| Compound | Space group | Functional | Upper limit of the Fermi level under n-type doping, measured down from the CBM [eV] | p-type doping limit above the VBM [eV] |
|---|---|---|---|---|
| orthorhombic Li2C2 | Immm | the study of doping limits (r2SCAN, against HSE06's band edges) | -0.79 | 3.50 |
| trigonal CaMg2Bi2 | P-3m1 | the study of doping limits (r2SCAN, against HSE06's band edges) | -0.12 | -0.50 |